Computed values

DFT (r2SCAN) gives Sc2ZrCuO [P4/mmm] a ρλ product along the least favorable axis of 25.4 ×10⁻¹⁶ Ω m².
DFT (r2SCAN) gives ordered Sr3Mg1.5Zn0.5 [P2_1/m] a ρλ product along the least favorable axis of 43.8 ×10⁻¹⁶ Ω m².
r²SCAN+rVV10 predicts that AgZnGaTe3 [Cm] has a single-crystal elastic constant C44 of 23.7 GPa, a single-crystal elastic constant C55 of 20.8 GPa, a single-crystal elastic constant C66 of 13.8 GPa, a single-crystal elastic constant C15 of -0.9 GPa, a single-crystal elastic constant C25 of -5.4 GPa and a single-crystal elastic constant C35 of 8.3 GPa.
DFT (r2SCAN) predicts that BaAgIn2Sn [Imm2] has an electric field gradient Vzz at Sn of -6.55 ×10²¹ V/m² and an EFG asymmetry (Sn) of 0.63.
DFT (r2SCAN) predicts that Ca2Au6Ga [P-3m1] has an absolute value of eQV_zz/h at the gallium nucleus of 10.7 MHz and a highest-frequency Ga NQR line of 5.33 MHz.
r²SCAN+U gives Sr2MnTaO6 [C2/m] a theoretical minimum direct energy gap of 1.08 eV and a theoretical band gap including spin-orbit coupling of 1.08 eV.
DFT (r2SCAN) gives Ag6Au2Sb [Immm] a closest Ag–Ag contact distance of 2.83 Å, a closest Ag–Au contact distance of 2.90 Å and a closest Ag–Sb contact distance of 2.96 Å.
DFT (r2SCAN) gives CaCu10In [Pmmm] a 400–700 nm absorption cross section per volume of a sphere in water in the small-particle limit of 23 μm²/μm³ and a 700–1350 nm absorption cross section per volume of a sphere in water in the small-particle limit of 2.9 μm²/μm³.
DFT (r2SCAN) gives Ti6NiAl2 [P-62m] a closest Ti–Ni contact distance of 2.44 Å and a closest Ti–Al contact distance of 2.74 Å.
DFT (r2SCAN) gives K2U3Te4O18 [P-1] a Pugh's ductility index (B/G) of 1.45, a speed of longitudinal sound waves of 3.66 km s⁻¹, a transverse speed of sound of 2.19 km s⁻¹, a Debye velocity of 2.43 km s⁻¹, a Debye characteristic temperature of 287 K and a glass limit of κ_lat of 0.70 W/mK.
DFT (r2SCAN) predicts that Ni2TiGe [P6_3/mmc] has a per-atom electron population of the occupied Ge(4p) states of 3.3 and a centroid of the occupied Ge 4p PDOS (EF = 0) of -4.23 eV.
DFT (r2SCAN) gives Sr2MgPd4In3 [P-4m2] a density of states at the Fermi level of 0.47 per eV per atom.
hybrid DFT (HSE06) gives Ag2HgF4 [Imma] a theoretical band-gap energy of 1.8 eV.
r²SCAN+rVV10 gives NaTlAg2Te2 [P-3m1] a theoretical band-gap energy of 0.7 eV.
r²SCAN+U gives VWO4 [Pna2_1] a closest W–O contact distance of 1.88 Å and a closest V–O contact distance of 1.94 Å.
r²SCAN+rVV10 predicts that SrBi2Sb [P4/mmm] has an imaginary dielectric function ε2 (interband only) at 0.5 eV of 76, an imaginary dielectric function ε2 (interband only) at 0.75 eV of 63, an imaginary dielectric function ε2 (interband only) at 1 eV of 45, an imaginary dielectric function ε2 (interband only) at 1.25 eV of 37, an imaginary dielectric function ε2 (interband only) at 1.5 eV of 33 and an imaginary dielectric function ε2 (interband only) at 2 eV of 15.